Calculated properties

| Formula | System | Theory | Remark | Result |
|---|---|---|---|---|
| BAs:Ge (F-43m, [Ge] = 1.1×10²¹ cm⁻³, 3.12% of the As sublattice) | without spin-orbit coupling, periodic arrangement of neutral dopant atoms, undoped bulk r2SCAN cell dimensions | TASK on r2SCAN geometries | not checked against measurements | relative band velocity at E$_F$ (doped/undoped, with the dopant-array band-folding correction) 0.99; unfolded spectral weight at the Fermi wave vector k$_F$ 94 %; Ge-derived fraction of the band at the Fermi level E$_F$ 5.1 %; replaced-atom character of the undoped band at the Fermi surface 1.8 % |
| Si-doped InAlP$_2$ (P-4m2, 6.25% of In sites substituted, 6.8×10²⁰ cm⁻³) | ordered alloy, periodically repeated neutral dopants, lattice constants fixed at the undoped r2SCAN values, no SOC | LAK on r2SCAN geometries | not checked against measurements | relative band velocity at E$_F$ (doped/undoped, with the dopant-array band-folding correction) 0.95; unfolded spectral weight at the Fermi wave vector k$_F$ 79 %; Si-derived fraction of the band at the Fermi level E$_F$ 8.9 %; replaced-atom character of the undoped band at the Fermi surface 2.6 % |
| MgZnO$_2$ in space group Pmc2₁ doped to 1.3×10²¹ cm⁻³ with Ce on the Mg sublattice (6.25% of sites) | ordered alloy, periodically repeated neutral dopants, lattice constants fixed at the undoped r2SCAN values, no SOC | r2SCAN meta-GGA | not checked against measurements; dopant states pin the Fermi level, so the carrier count is an estimate | CB group velocity divided by that of the pristine host, corrected for supercell folding and taken at the level one electron per impurity atom would reach 0.94; retained spectral weight (unfolded conduction band, at the level for 1 electron/dopant) 86 %; relative Ce weight in conduction-band states at the one-electron-per-dopant filling level 12 %; replaced-atom character of the undoped conduction band at the energy corresponding to a filling of one electron per dopant 0.6 % |
| BAs:Si (F-43m, [Si] = 1.1×10²¹ cm⁻³, 3.12% of the As sublattice) | without spin-orbit coupling, periodic arrangement of neutral dopant atoms, undoped bulk r2SCAN cell dimensions | LAK on r2SCAN geometries | not checked against measurements | relative band velocity at E$_F$ (doped/undoped, with the dopant-array band-folding correction) 0.98; unfolded spectral weight at the Fermi wave vector k$_F$ 96 %; Si-derived fraction of the band at the Fermi level E$_F$ 3.2 %; replaced-atom character of the undoped band at the Fermi surface 1.7 % |
| AlP (F-43m) with Si on 6.25% of the Al sites (1.5×10²¹ cm⁻³) | periodic array of neutral dopants, at the undoped r2SCAN lattice, no spin-orbit coupling | TASK on r2SCAN geometries | not checked against measurements | relative band velocity at E$_F$ (doped/undoped, with the dopant-array band-folding correction) 0.93; unfolded spectral weight at the Fermi wave vector k$_F$ 91 %; Si-derived fraction of the band at the Fermi level E$_F$ 10 %; replaced-atom character of the undoped band at the Fermi surface 3.4 % |
| O-doped Si$_3$Ge (P-4m2, 2.08% of Si sites substituted, 7.5×10²⁰ cm⁻³) | ordered-alloy crystal, periodically repeated neutral dopant, C2v site next to 2 Si and 2 Ge, fixed undoped r2SCAN cell, no spin–orbit coupling | r2SCAN meta-GGA | not checked against measurements | CB group velocity divided by that of the pristine host, corrected for supercell folding and taken at the level one electron per impurity atom would reach 0.90; retained spectral weight (unfolded conduction band, at the level for 1 electron/dopant) 84 %; relative O weight in conduction-band states at the one-electron-per-dopant filling level 1.4 %; replaced-atom character of the undoped conduction band at the energy corresponding to a filling of one electron per dopant 1.5 % |
| MgZnO$_2$ in space group Pmc2₁ doped to 1.3×10²¹ cm⁻³ with Hf on the Zn sublattice (6.25% of sites) | ordered alloy, periodically repeated neutral dopants, lattice constants fixed at the undoped r2SCAN values, no SOC | TASK on r2SCAN geometries | not checked against measurements | CB group velocity divided by that of the pristine host, corrected for supercell folding and taken at the level one electron per impurity atom would reach 0.92; retained spectral weight (unfolded conduction band, at the level for 1 electron/dopant) 69 %; relative Hf weight in conduction-band states at the one-electron-per-dopant filling level 1.8 %; replaced-atom character of the undoped conduction band at the energy corresponding to a filling of one electron per dopant 2.1 % |
| arsenic-doped InSb (F-43m) with a dopant concentration of 4.5×10²⁰ atoms/cm³ (3.12% of the antimony replaced) | neutral dopants in a periodic supercell, lattice constants fixed at the undoped r2SCAN+rVV10 values, without SOC | LAK on r2SCAN geometries | not checked against measurements | CB group velocity divided by that of the pristine host, corrected for supercell folding and taken at the level one electron per impurity atom would reach 0.99; retained spectral weight (unfolded conduction band, at the level for 1 electron/dopant) 98 %; relative As weight in conduction-band states at the one-electron-per-dopant filling level 2.2 %; replaced-atom character of the undoped conduction band at the energy corresponding to a filling of one electron per dopant 1.5 % |
| Tl-doped Si$_3$Ge (P-4m2, 3.12% of Ge sites substituted, 3.8×10²⁰ cm⁻³) | ordered alloy, periodically repeated neutral dopants, lattice constants fixed at the undoped r2SCAN values, no SOC | r2SCAN meta-GGA | not checked against measurements; the mass is rough, as the band is strongly mixed | relative band velocity at E$_F$ (doped/undoped, with the dopant-array band-folding correction) 0.91 |
| InGaZnO4 (R3m) with V on 11.1% of the Ga sites (1.4×10²¹ cm⁻³) | crystal with Ga and Zn in separate layers, periodic array of neutral dopants, at the undoped r2SCAN lattice, site symmetry m, no spin-orbit coupling | r2SCAN meta-GGA | not checked against measurements; another form is close in energy, and other methods may prefer it | CB group velocity divided by that of the pristine host, corrected for supercell folding and taken at the level one electron per impurity atom would reach 0.86; retained spectral weight (unfolded conduction band, at the level for 1 electron/dopant) 80 %; relative V weight in conduction-band states at the one-electron-per-dopant filling level 13 %; replaced-atom character of the undoped conduction band at the energy corresponding to a filling of one electron per dopant 1.8 % |
| silicon-doped InSb (F-43m) with a dopant concentration of 4.5×10²⁰ atoms/cm³ (3.12% of the antimony replaced) | neutral dopants in a periodic supercell, lattice constants fixed at the undoped r2SCAN+rVV10 values, without SOC | TASK on r2SCAN geometries | not checked against measurements | relative band velocity at E$_F$ (doped/undoped, with the dopant-array band-folding correction) 0.99; unfolded spectral weight at the Fermi wave vector k$_F$ 99 %; Si-derived fraction of the band at the Fermi level E$_F$ 1.6 %; replaced-atom character of the undoped band at the Fermi surface 2.5 % |
| N_S-doped HfS$_2$ (P-3m1) at 2.08% site fraction, 6.2×10²⁰ N/cm³ | layered bulk, neutral dopants in a periodic supercell, undoped r2SCAN+rVV10 lattice parameters, without SOC | TASK on r2SCAN+rVV10 geometries | not checked against measurements | relative band velocity at E$_F$ (doped/undoped, with the dopant-array band-folding correction) 0.93; unfolded spectral weight at the Fermi wave vector k$_F$ 93 %; N-derived fraction of the band at the Fermi level E$_F$ 0.6 %; replaced-atom character of the undoped band at the Fermi surface 2.0 % |
| Pb-doped Si$_3$Ge (P-4m2, 3.12% of Ge sites substituted, 3.8×10²⁰ cm⁻³) | ordered alloy, periodically repeated neutral dopants, lattice constants fixed at the undoped r2SCAN values, no SOC | TASK on r2SCAN geometries | not checked against measurements | CB group velocity divided by that of the pristine host, corrected for supercell folding and taken at the level one electron per impurity atom would reach 1.01; retained spectral weight (unfolded conduction band, at the level for 1 electron/dopant) 99 %; relative Pb weight in conduction-band states at the one-electron-per-dopant filling level 2.1 %; replaced-atom character of the undoped conduction band at the energy corresponding to a filling of one electron per dopant 1.3 % |
| GaSb:Si (F-43m, [Si] = 1.1×10²¹ cm⁻³, 6.25% of the Ga sublattice) | neutral dopants in a periodic supercell, lattice constants fixed at the undoped r2SCAN+rVV10 values, without SOC | r2SCAN meta-GGA | not checked against measurements | relative band velocity at E$_F$ (doped/undoped, with the dopant-array band-folding correction) 0.99; unfolded spectral weight at the Fermi wave vector k$_F$ 89 %; Si-derived fraction of the band at the Fermi level E$_F$ 6.1 %; replaced-atom character of the undoped band at the Fermi surface 2.9 % |
| carbon-doped AlP (F-43m) with a dopant concentration of 3.8×10²⁰ atoms/cm³ (1.56% of the phosphorus replaced) | without spin-orbit coupling, periodic arrangement of neutral dopant atoms, undoped bulk r2SCAN cell dimensions | r2SCAN meta-GGA | not checked against measurements | relative band velocity at E$_F$ (doped/undoped, with the dopant-array band-folding correction) 0.98; unfolded spectral weight at the Fermi wave vector k$_F$ 98 %; C-derived fraction of the band at the Fermi level E$_F$ 1.4 %; replaced-atom character of the undoped band at the Fermi surface 1.3 % |
| hexagonal GaN (P63mc) in which Zr substitutes for 1.39% of the Ga (dopant concentration 6.1×10²⁰ cm⁻³) | without spin-orbit coupling, periodic arrangement of neutral dopant atoms, undoped bulk r2SCAN cell dimensions | r2SCAN meta-GGA | not checked against measurements | relative band velocity at E$_F$ (doped/undoped, with the dopant-array band-folding correction) 0.98; unfolded spectral weight at the Fermi wave vector k$_F$ 98 %; Zr-derived fraction of the band at the Fermi level E$_F$ 0.9 %; replaced-atom character of the undoped band at the Fermi surface 0.5 % |